First-principles data

DFT (r2SCAN) gives W2RuC (P-6m2) a formation energy of 0.00 eV per atom.